[PBE+D3(BJ)] monoclinic In4S2SeTe in Cm: effective mass of electrons = 0.10 mₑ